We ran DFT (r2SCAN) on CaRh2GeSi (space group P4/nmm) and found that its 3d-projected local density of states at the Fermi level per eV per calcium atom is 0.34, its 4d-projected local density of states at the Fermi level per eV per rhodium atom is 0.35, its 4s-projected local density of states at the Fermi level per eV per germanium atom is 0.040, its 4p-projected local density of states at the Fermi level per eV per germanium atom is 0.45 and its 3p-projected local density of states at the Fermi level per eV per silicon atom is 0.29.